amorphous InGaZnO₄ with a low mass density of 4.75 g cm⁻³, Ga atom (neighbours O at 1.83, 1.85 and 1.85 Å; H at 1.71 Å; nearest metal In at 2.95 Å; 1.71 Å from the defect) at an O vacancy holding one H (charge +1; as H on metal; the missing O was bonded to 2 In, 1 Ga and 1 Zn; nearest metals Ga at 2.0 Å, In at 2.0 Å, In at 2.5 Å, Zn at 2.8 Å and Zn at 3.5 Å); HSE06 ΔSCF on r2SCAN geometries (remark: not checked against measurements; a learned potential made the glass; without the cell's charged background, about 0.2 eV higher per unit of positive charge); ΔE_B(Ga 2p) with respect to the pristine-film Ga average: 0.54 eV